## BaPtSn3 intermetallic in I4mm, No. 107, crystal structure from r2SCAN
r2SCAN with spin–orbit coupling + Boltzmann transport with a constant mean free path results
remark: the same calculation in r2SCAN missed its lab check
ordinary R_H (B ∥ a, B → 0, 295 K): 0.612 ×10⁻¹⁰ m³/C
low-field ordinary R_H (295 K, H ∥ c): 2.78 ×10⁻¹⁰ m³/C
orientation-averaged normal Hall coefficient at 295 K (low field, negative for n-type conduction): 1.33 ×10⁻¹⁰ m³/C